{"compound": "HgCdSeTe", "space_group": "No. 25", "system": "biaxially strained by +1% in the (010) plane", "method": "r2SCAN", "elastic strain energy [meV per atom]": 1.229, "average in-plane stress (σxx + σyy)/2 (tensile > 0) [GPa]": 0.667}
{"compound": "CuSrSe2", "space_group": "No. 123", "method": "MS-B86bl", "atomic volume [Å^3/atom]": 25.7}
{"compound": "W2HfTa", "space_group": "No. 225", "method": "r2SCAN", "elastic stiffness constant C44 [GPa]": 72.24, "ν (Hill average)": 0.356, "longitudinal acoustic velocity (polycrystalline average) [km/s]": 4.263, "transverse wave speed cT in a polycrystalline solid [km/s]": 2.014, "Debye temperature (elastic) [K]": 260.0}
{"compound": "Zn2Pd3AgCa4", "space_group": "No. 5", "method": "PBEsol", "heat of formation [eV atom⁻¹]": -0.57}
{"compound": "CrNaTe2", "space_group": "No. 164", "method": "PBEsol", "Voigt–Reuss–Hill shear modulus [GPa]": 22.84, "VRH-averaged elastic modulus E [GPa]": 57.53, "elastic stiffness constant C11 [GPa]": 79.96, "elastic stiffness constant C12 [GPa]": 25.85, "elastic stiffness constant C13 [GPa]": 23.92, "elastic stiffness constant C33 [GPa]": 56.77}
{"compound": "alpha-tungsten trioxide", "space_group": "No. 129", "method": "HSE06", "remark": "doubtful", "me* [m_0]": 0.28, "experiment": "WO3 (P21/c): electron mass = 0.9 m_e (298 K, approximate value)"}
{"compound": "Rb3TcO4", "space_group": "I-42m", "method": "RS-DDH", "calculated minimum vertical band gap [eV]": 3.740}
{"compound": "Al5GaP4N2", "space_group": "No. 8", "method": "PET-OMAD-S+D3(BJ) (machine-learned potential)", "Voigt–Reuss–Hill shear modulus [GPa]": 51.90, "VRH-averaged elastic modulus E [GPa]": 133.9, "ν (Hill average)": 0.290, "Vickers hardness (empirical model) [GPa]": 7.836, "longitudinal acoustic velocity (polycrystalline average) [km/s]": 7.590, "transverse wave speed cT in a polycrystalline solid [km/s]": 4.125}
{"compound": "Cs2Rb2HgSb2", "space_group": "R-3m", "method": "PBEsol", "hole effective mass (harmonic mean over directions) [m_0]": 1.084}
{"compound": "VW3S2Se6", "space_group": "P-6m2", "method": "LDA", "density of states within about 0.4 eV of the Fermi energy [states/eV per atom]": 0.184, "DOS spin polarization near EF [%]": -4.52, "highest spin magnetic moment among all atomic sites [μ_B]": 0.568}
{"compound": "Fe3Al", "space_group": "Fm-3m", "method": "optB88-vdW", "density of states within about 0.2 eV of the Fermi energy [states/eV per atom]": 0.879, "Fermi velocity averaged over the Fermi surface [10⁵ m/s]": 2.476, "DOS spin polarization near EF [%]": -44.62, "highest spin magnetic moment among all atomic sites [μ_B]": 2.306, "experiment": "ordered moment = 1.46 μB (for Fe, Fe II site, average)"}
{"compound": "Sn3Te4", "space_group": "C2/m", "method": "MACE-MPA-0 (machine-learned potential)", "remark": "doubtful", "bulk modulus B [GPa]": 27}